Within DFT-PBEsol, the 180° domain wall on (010) in polar orthorhombic (Pca21) ZrO2 (with the tetragonal pattern reversed and the polar layers shifted by half a cell) (remark: not checked against measurements) is found to have a ΔP across the wall (O staying in its cation tetrahedron) of 108.8 μC/cm². trimethylaluminum (TMA) adsorbed on clean Co(0001) (coverage 1.19 per nm², reacted: split into AlCH3 (on Co) and 2 × CH3 (on Co), 2 Al-C bonds opened) was studied in r2SCAN+rVV10, where its net Bader charge of the original adsorbate species equals 0.23 e, its work function shift upon adsorption equals -1.04 eV and its absolute net spin population of the adsorbate from Hirshfeld analysis equals 0.13 μB. Within DFT-r2SCAN, Mo (molybdenum) (space group No. 229) (in biaxial tension in (100), equal strains in the plane, free along its normal) is found to have a change in volume when biaxially strained by 9% of 11.1 %, a change in volume when biaxially strained by 9.5% of 10.9 % and a change in volume when biaxially strained by 10% of 9.8 %. the reaction Co(tmeda)Cl2* → Co(tmeda)Cl* + Cl* on Co/Si-terminated CoSi(100) (tmeda: tetramethylethylenediamine) was studied in harmonic transition-state theory on rev-vdW-DF2 (remark: this method missed its lab check on barriers), where its log10(k1/s⁻¹), forward step, T = 200 °C equals 11.0, its log10(k1/s⁻¹), forward step, T = 300 °C equals 11.5, its log10(k1/s⁻¹), forward step, T = 400 °C equals 11.7, its log10 kb (s⁻¹ per site, unit coverages) at 300 °C equals 13.1 and its log10 of the reactive sticking coefficient at 300 °C equals 0.0. Within LAK + Boltzmann transport with a constant relaxation time, Pd₅TlAs (space group No. 123) (r2SCAN structure) (remark: the same calculation in r2SCAN missed its lab check on Hall coefficients for a constant mean free path; a component's sign depends on the scattering that is assumed) is found to have a normal Hall coefficient at 295 K (low field along a, negative for n-type conduction) of 3.84 ×10⁻¹⁰ m³/C, a weak-field ordinary Hall constant at 295 K for a c-axis field (positive if hole-like) of 4.92 ×10⁻¹⁰ m³/C and an ordinary Hall effect (OHE) coefficient averaged over orientations at 295 K (weak field, negative for electrons) of 4.20 ×10⁻¹⁰ m³/C. Within transition-state theory on optB88-vdW//r2SCAN+rVV10, the reaction Ru(tmm)(CO)3 → Ru(tmm)(CO)2* + CO (Ru(tmm)(CO)3 = tricarbonyl(trimethylenemethane)ruthenium) at a full inhibitor layer of 3-hexyne (bound by hexyne + H* → C6H11*; 2.7 per nm²), less one molecule per cell, on amorphous TiO2 with 4.1 OH per nm² (1.46 nm² cell, gas at 10 Pa) (remark: not checked against measurements; an unconfirmed saddle; one patch of a glass that a learned potential made; the separated products may be too high; with estimated vibrations) is found to have a log10 of the net rate per site in s⁻¹ at 150 °C, ignoring competing reactions of -9.8, a log10 of the net rate per site in s⁻¹ at 250 °C, ignoring competing reactions of -8.1 and a log10 of the net rate per site in s⁻¹ at 350 °C, ignoring competing reactions of -6.9. the reaction Ir(C2H4)(Cp)* → Ir(Cp)* + C2H4* on Si-terminated IrSi(011) (axes b < a < c) was studied in rev-vdW-DF2 (remark: this method puts whole depositions too far uphill), where its reaction energy at infinite separation of the adsorbed species equals -0.88 eV. Within transition-state theory on r2SCAN+rVV10, the reaction [C5H7O2]* + Hf(NO3)4 → NO3* + [C5H7O2]Hf(NO3)3 at a full inhibitor layer of acetylacetone (enol) (bound by Hacac + NH2* → C5H7O2* + NH3; 3.4 per nm²), less one molecule per cell, on a-Si₃N₄ with 4.3 NH₂/nm² and 4.3 NH/nm² (1.16 nm² cell, gas at 10 Pa) (remark: not checked against measurements; from a constrained structure, not a true saddle; its edge-sharing tetrahedra may be unusually reactive; one patch of a glass that a learned potential made; the slab has a lower form; with estimated vibrations) is found to have a log10 A (s⁻¹), reaction from the adsorbed state, 250 °C of 13.1 and a log10 of the rate constant from the adsorbed state in s⁻¹ at 250 °C of -13.3. Within HISS, the V_O-S_O associate in α-quartz silicon(IV) oxide (space group No. 154) (net spin 1 μB at charge -1 and 0 μB at charge -2, in a metastable form at charge -1) (remark: the same atoms are lower as another defect; it has rearranged away from the named sites; such values missed their lab check) is found to have a vertical optical ionization energy, electron to the conduction band, initial charge state -2 of 4.45 eV and an Eem for hole capture at q = -2 (vertical, if radiative) of 4.53 eV. Within ωB97M-V//ωB97X-D3(BJ), the AlO + O⁻ channel of DEA to gaseous AlO₂ (remark: not checked against measurements) is found to have a thermochemical threshold at 0 K of 2.34 eV. polar orthorhombic (Pca21) ZrO2 with Si on 6.25% of the cation sites and Ce on 6.25% of the cation sites (stress-free, one quasi-random Zr28Si2Ce2O64 cell) was studied in r2SCAN+rVV10, where its mean Born effective charge on Si atoms equals 4.23 e, its mean Born effective charge on Zr atoms equals 5.38 e, its mean Born effective charge on Ce atoms equals 5.56 e and its mean Born effective charge on O atoms equals -2.66 e. An O atom (bonded to C; accepting an H bond from O) of intact adsorbed CO2 on am-InGaZnO₄ with a surface OH concentration of 6.9 per nm² (coverage 0.86 per nm²) was studied in r2SCAN ΔSCF on r2SCAN+rVV10 geometries (remark: its lab check passed, but had no case like this; one small patch, and a learned potential made the glass; the surface is metastable, as it has a lower form; at best metastable, as a reacted form is lower; a bond of the surface opens), where its O 1s core-electron binding energy (CEBE) from the adsorbate-free substrate's vacuum level on a scale anchored to one measured line equals 536.15 eV, its O 1s BE shift from the substrate signal equals 1.60 eV, its O 1s XPS shift due to initial-state effects, measured from the substrate's own peak equals -0.06 eV and its core-hole screening contribution to the O 1s BE shift relative to the substrate signal equals 1.66 eV. Ge-doped polar orthorhombic (Pca2_1) Hf₀.₅Zr₀.₅O₂ with Ge on 6.25% of the cation sites and uncompensated vacancies on 3.12% of the O sites (stress-free, one quasi-random Hf15Zr15Ge2O62 cell, uniform polarization reversal with the polar and spacer layers swapping roles) was studied in r2SCAN+rVV10, where its mean displacement of the anion sublattice relative to the cation sublattice equals 0.486 Å and its mean effective charge of an anion over its switching displacement equals -1.94 e. one Li atom on free-standing pristine monolayer h-BN, at 2% biaxial tension was studied in rev-vdW-DF2 on r2SCAN+rVV10 geometries (remark: not checked against measurements), where its out-of-plane migration barrier through the layer from the landing site equals 6.12 eV. Within DFT-r2SCAN, an O atom (bonded to 2 Ga and 1 Zn; 3.46 Å from the defect) at an O vacancy holding two H (charge +2; as one H on metal and a hydroxyl; the missing O was bonded to 1 Ga and 3 Zn; nearest metals Ga at 1.8 Å, Zn at 2.1 Å, Zn at 2.3 Å, Zn at 2.8 Å and Zn at 3.3 Å) in amorphous indium gallium zinc oxide with an atomic ratio of In:Ga:Zn = 1:3:6 (remark: not checked against measurements; a learned potential made the glass; the structure isn't a minimum in HSE06; without the cell's charged background, about 0.2 eV higher per unit of positive charge; with the core hole its sign may differ) is found to have an O 1s XPS binding energy shift (initial-state approximation) referenced to the mean of all O sites in the defect-free film of -0.01 eV and an initial-state ΔBE(O 1s) vs. the same atom without the defect of 0.06 eV. An O atom (bonded to 2 In, 1 Ga and 1 Zn; 3.12 Å from the defect) at an O vacancy (charge 0; the missing O was bonded to 2 In and 2 Zn; nearest metals Zn at 1.7 Å, Zn at 1.8 Å, In at 2.4 Å, In at 2.7 Å and Zn at 2.7 Å) in amorphous indium gallium zinc oxide with an atomic ratio of In:Ga:Zn = 5:1:3 was studied in DFT-r2SCAN (remark: such values missed their lab check; a learned potential made the glass), where its ¹⁷O quadrupole coupling C_Q (eQV_zz/h) equals -3.57 MHz and its ηQ equals 0.47. AlMeCl2 adsorbed on Si(100)-(2×1), with one OH and one H on each dimer, and every OH on the same side of the row (coverage 0.85 per nm², intact) was studied in RPBE-D3//r2SCAN+rVV10 (remark: not checked against measurements; counts from the monomer, though the vapour can be largely dimers), where its adsorbate binding energy Eb (more negative = stronger binding) equals -1.49 eV. Within DFT-r2SCAN, a V_O center in beta-gallium sesquioxide (charge 0, on the O site with 3 Ga at 1.84 to 1.94 Å) (remark: such values missed their lab check) is found to have an O 1s BE shift vs. defect-free bulk in the initial-state approximation (single atom 3.0 Å from the defect centre, higher-valued of 2 environments at this distance) of 0.02 eV. the reaction CH2* → CH* + H* on Ir(111) precovered with 3.9 C per nm² (1.03 nm² cell) was studied in rev-vdW-DF2 (remark: the search may have missed a lower arrangement of the layer), where its stretched C-H bond length in the TS geometry (bond breaking) equals 1.36 Å, its magnitude of the imaginary frequency at the transition state in the rigid-slab approximation equals 298 cm^-1, its net adsorbate charge at the transition state from Bader analysis equals -0.23 e and its zero-point vibrational energy correction to the forward reaction barrier equals -0.13 eV. Within transition-state theory on r2SCAN+rVV10, the reaction WF6 → WF5* + F* at a full inhibitor layer of bis(dimethylamino)dimethylsilane (bound by SiMe2(NMe2)2 → SiC4H12N* + C2H6N*; 1.1 per nm²), less one molecule per cell, on bare TiN(100) (1.78 nm² cell, gas at 10 Pa) (remark: not checked against measurements; its electronic state is in doubt; with estimated vibrations) is found to have a log10 of the net rate per site in s⁻¹ at 250 °C, ignoring competing reactions of 4.1, a log10 of the net rate per site in s⁻¹ at 400 °C, ignoring competing reactions of 4.1 and a log10 of the net rate per site in s⁻¹ at 550 °C, ignoring competing reactions of 4.0. Within DFT-PBEsol, polar orthorhombic (Pca21) ZrO2 with La on 12.5% of the cation sites and compensating vacancies on 3.12% of the O sites, with the dopants clustered on neighbouring sites (stress-free, Zr28La4O62 cell) (remark: not checked against measurements; the polar phase is strongly distorted) is found to have a lattice parameter a of 5.278 Å, a unit-cell edge b of 5.128 Å and a cell length c of 5.169 Å. the gas-phase dissociation MnCp⁻ → Mn + Cp⁻ was studied in ωB97M-V//ωB97X-D3(BJ) (remark: not checked against measurements), where its 0 K dissociation energy equals 1.17 eV. the reaction Al(CH3)F2* → Al(CH3)F* + F* on Al-terminated γ-TiAl(110) was studied in rev-vdW-DF2, where its stretched Al-F bond length in the TS geometry (bond breaking) equals 3.16 Å, its magnitude of the imaginary frequency at the transition state in the rigid-slab approximation equals 113 cm^-1, its net adsorbate charge at the transition state from Bader analysis equals -1.46 e and its zero-point vibrational energy correction to the forward reaction barrier equals -0.02 eV. The initial uptake of MoCl5 after the inhibitor trimethoxy(propyl)silane (100 Pa; a layer with a one-molecule gap in each cell wherever it stays) on bare Cu(111) vs. a-SiO₂ (4.1 OH/nm²) (precursor at 10 Pa) was studied in transition-state theory on rev-vdW-DF2//r2SCAN+rVV10 (no better than guessing on published processes) (remark: this method missed its lab check on sticking probabilities; first steps on ideal surfaces, not a film's selectivity; one patch of a glass that a learned potential made; the slab has a lower form; this approach missed its lab check on selectivity; uptake on Cu(111) may be too high; uptake on SiO2 may be too low), where its decadic logarithm of the uptake rate ratio r(Cu(111))/r(SiO₂) at 250 °C equals 2.0, its decadic logarithm of the uptake rate ratio r(Cu(111))/r(SiO₂) at 400 °C equals 2.5 and its decadic logarithm of the uptake rate ratio r(Cu(111))/r(SiO₂) at 550 °C equals 1.9.